First-principles data

According to DFT-r2SCAN, Sc6BiAs2Se3 [No. 12] has a mean interband ε″ (800–2500 nm) of 13.

At the DFT-r2SCAN level, LaScZn17 [No. 160] shows a mean interband ε″ (800–2500 nm) of 50.